Computed values

Within HSE06-D3(BJ)//r2SCAN+rVV10, the etch step Cl(g) → Cl (on its neighbour Si), with none of the surface's bonds parted (the first reaction of Cl• near the Ge-Si back bond of (*Si)2(*SiCl)GeCl) on Si₀.₅Ge₀.₅(100)-(2×1) with one Cl per dimer atom (near the site: one Si atom starts bonded to Si at 2.35, Ge at 2.38, Ge at 2.40, Ge at 2.40 Å, 1.22 nm² cell) (remark: this method missed its lab check on barriers; another bond may react more easily; its electronic state is in doubt; one random arrangement of the alloy; semilocal DFT tends to lower or remove radicals' barriers; the etchant has already bound at the start; the saddle covers only part of the step; the saddle may be that of another motion) is found to have a reverse barrier of 0.28 eV.
The etch step (*Si)SiF3 → *SiF + SiF2(g) (SiF2 leaving; once the site has reacted with 2 HF) on Si(110), with one H on each top Si atom (1.25 nm² cell) was studied in HSE06-D3(BJ)//r2SCAN+rVV10 with a ωB97M-V cluster correction (remark: r2SCAN+rVV10 missed its lab check on barriers; a lower path may exist; may include the relief of strain in an etched pit), where its reverse activation energy relative to the adsorbed products equals 1.29 eV.
The etch step (*NH)2(*O)SiF + HF(g) + NH3(g) → (*NH)(*O)SiF2···*NH2 + NH3(g) (HF adding across the Si-N back bond, with NH3 as the proton's relay; NH in place of two of the site's O neighbours) on hydroxylated α-cristobalite SiO₂(101) with 4.9 single silanols per nm² (1.63 nm^2 surface supercell) was studied in RPBE//r2SCAN+rVV10 (remark: r2SCAN+rVV10 missed its lab check on barriers; a higher saddle may lie on the way; the saddle covers only a later part of the step; the saddle covers only part of the step), where its reverse activation energy from the adsorbed products equals 0.12 eV.
a Ga dangling bond (backed by three N) near the interface of SiO2 on the polar faces of Al0.25Ga0.75N (0.6 Å into the Al0.25Ga0.75N from interface 1, the metal face, (0001), of Al0.25Ga0.75N against SiO2, total charge 0, reaction: among the atoms of Ga• + H2O, a step that breaks Ga-O and O-H and forms Al-O, Ga-H, Ga-O and Ga-O) was studied in hybrid DFT (HSE06) (remark: one path at one site in one model; a more direct path may be much lower; an end point may not be fully relaxed; may include a change elsewhere in the stack; the end is hardly a minimum; the climb out of an intermediate well exceeds this barrier; more than one step, with one saddle converged; the products have a lower arrangement; not checked against measurements), where its reverse barrier equals 0.03 eV.